Computed values

Task: estimate the DFT-HSE06 result for TaIrPtAl [R3m] (on the lattice of TaIrCoAl).
Answer: N(E) within ~0.4 eV of E_F 0.625 states/eV per atom

Task: estimate the SCAN result for hexagonal Ti₆InBi [P6̄m2].
Answer: N(E) within ~0.4 eV of E_F 1.201 states/eV per atom

Task: estimate the DFT-PBEsol result for tetragonal MgSc₃Fe₂ [P4/mmm] (remark: doubtful: two programs disagree under PBEsol).
Answer: N(E) within ~0.4 eV of E_F 1.093 states/eV per atom

Task: estimate the DFT-r2SCAN result for MgZnCdGe3As6 [P1].
Answer: N(E) within ~0.4 eV of E_F 0.125 states/eV per atom, highest zone-center phonon frequency of the computed cell 319.9 1/cm and mixing energy relative to MgZn₂Ge₃As₆ and MgCd₂Ge₃As₆ in the C2 structure 4.243 meV atom⁻¹

Q: What does DFT-PBEsol give for monoclinic AlB₃PNAs₂ [Cm]?
A: The N(E) within ~0.4 eV of E_F is 0.096 states/eV per atom, the Voigt–Reuss–Hill shear modulus is 93.31 GPa, the Young's modulus (Voigt–Reuss–Hill average) is 229.6 GPa, the highest zone-center phonon frequency of the computed cell is 745.3 1/cm, the polycrystalline Poisson's ratio ν (Hill average) is 0.231 and the Vickers hardness predicted by an empirical model is 14.09 GPa.

Q: What does rVV10 give for trigonal ordered PtS₀.₇₅Se₁.₂₅ [P3m1] (+3% biaxial strain in the (0001) plane, other dimensions held)?
A: The N(E) within ~0.4 eV of E_F is 0.279 states/eV per atom, the energy relative to the unstrained structure is 24.49 meV atom⁻¹ and the direction-averaged in-plane stress σ_ip (positive for tension) is 5.886 GPa.

Task: estimate the r2SCAN+SOC result for orthorhombic ordered NbAs₀.₁₂₅P₀.₈₇₅ [Cmm2] (+1.6% biaxial strain in the (010) plane).
Answer: N(E) within ~0.4 eV of E_F 0.240 states/eV per atom, energy relative to the unstrained structure 7.962 meV atom⁻¹ and direction-averaged in-plane stress σ_ip (positive for tension) 4.813 GPa

Q: What does vdW-DF2 give for Ni6Ga4AlSn [I4/mmm]?
A: The N(E) within ~0.4 eV of E_F is 0.386 states/eV per atom.

Q: What does DFT-PBEsol give for rhombohedral Cd₅Sn₃Se₈ [R3̄m] (+1.5% biaxial strain in the (0001) plane)?
A: The N(E) within ~0.4 eV of E_F is 0.151 states/eV per atom, the energy relative to the unstrained structure is 2.867 meV atom⁻¹ and the direction-averaged in-plane stress σ_ip (positive for tension) is 1.299 GPa.

Task: estimate the HISS+SOC result for rhombohedral scandium trialuminide (ScAl₃) [R3̄m] (on the lattice of YAl3).
Answer: N(E) within ~0.4 eV of E_F 0.315 states/eV per atom

Q: What does DFT-HSE06 give for orthorhombic BaSr₃ZnAu [Pmm2] (remark: doubtful: it relaxed to a cell whose proportions differ from the given one's by over 8%)?
A: The N(E) within ~0.4 eV of E_F is 0.947 states/eV per atom, the highest zone-center phonon frequency of the computed cell is 119.0 1/cm and the mixing energy relative to Sr₄ZnAu and Ba₄ZnAu in the P4/mmm structure is -2.889 meV atom⁻¹.

Q: What does DFT-PBEsol give for tetragonal Mg₂NbPd₂Au [I4/mmm]?
A: The N(E) within ~0.4 eV of E_F is 0.466 states/eV per atom, the Voigt–Reuss–Hill shear modulus is 59.26 GPa, the Young's modulus (Voigt–Reuss–Hill average) is 154.2 GPa, the highest zone-center phonon frequency of the computed cell is 335.6 1/cm, the mixing energy relative to Mg₂NbPd₃ and Mg₂NbAu₃ in the P4/mmm structure is 1.615 meV atom⁻¹ and the polycrystalline Poisson's ratio ν (Hill average) is 0.301.

Task: estimate the optB86b-vdW result for rhombohedral VNbMoP₃ [R3].
Answer: N(E) within ~0.4 eV of E_F 0.480 states/eV per atom

Q: What does DFT-r2SCAN give for hexagonal W₅VN₆ [P6̄m2]?
A: The N(E) within ~0.4 eV of E_F is 0.490 states/eV per atom.

Task: estimate the vdW-DF3-opt2 result for orthorhombic ordered NbMo₀.₅W₀.₅ [Imm2].
Answer: N(E) within ~0.4 eV of E_F 0.705 states/eV per atom

Q: What does DFT-r2SCAN give for LiLuAg [P-62m]?
A: The N(E) within ~0.4 eV of E_F is 0.692 states/eV per atom and the highest zone-center phonon frequency of the computed cell is 376.4 1/cm.

Task: estimate the DFT-r2SCAN result for Mg2Zn3Al [R-3m].
Answer: N(E) within ~0.4 eV of E_F 0.299 states/eV per atom

Q: What does SCAN give for cubic osmium dioxide (OsO₂) [Pa3̄]?
A: The N(E) within ~0.4 eV of E_F is 0.462 states/eV per atom.

Q: What does r2SCAN+rVV10 give for NbS2 [P63/mmc]?
A: The N(E) within ~0.4 eV of E_F is 0.582 states/eV per atom.

Task: estimate the DFT-r2SCAN result for triclinic V₁₀NiPt [P1̄].
Answer: N(E) within ~0.4 eV of E_F 0.930 states/eV per atom and highest zone-center phonon frequency of the computed cell 337.8 1/cm

Task: estimate the DFT-PBEsol result for cubic Y₆SnGeC₂ [Fm3̄m].
Answer: N(E) within ~0.4 eV of E_F 0.410 states/eV per atom, Voigt–Reuss–Hill shear modulus 66.79 GPa, Young's modulus (Voigt–Reuss–Hill average) 160.1 GPa, highest zone-center phonon frequency of the computed cell 500.3 1/cm, mixing energy relative to Y₃SnC and Y₃GeC in the Pm3̄m structure 3.486 meV atom⁻¹ and polycrystalline Poisson's ratio ν (Hill average) 0.199

Q: What does SCAN+rVV10 give for monoclinic CaGe₂As₂ [C2/m]?
A: The N(E) within ~0.4 eV of E_F is 0.081 states/eV per atom.

Q: What does TM give for Ti2Pd [Fmmm]?
A: The N(E) within ~0.4 eV of E_F is 0.756 states/eV per atom.

Task: estimate the rSCAN result for tetragonal Nb₃Mn₂Ag [P4/mmm].
Answer: N(E) within ~0.4 eV of E_F 0.692 states/eV per atom